At the HSE06 on r²SCAN geometries level, an In atom (neighbours O at 2.07, 2.08, 2.11 and 2.12 Å; nearest metal Zn at 2.91 Å; 4.34 Å from the defect) at an O vacancy holding one H (charge 0; as H on metal; the missing O was bonded to 1 In, 1 Ga and 2 Zn; nearest metals In at 2.0 Å, In at 2.0 Å, Zn at 2.1 Å, Ga at 2.6 Å and Zn at 3.3 Å) in a-InGaZnO (In:Ga:Zn = 1:1:2) (remark: a learned potential made the glass; it may ionize in a larger cell; this form is never the stable one in HSE06) shows a net s spin on the atom (in its PAW sphere) of 0.005 electrons, a net p spin on the atom (in its PAW sphere) of 0.001 electrons and a net d spin on the atom (in its PAW sphere) of 0.000 electrons.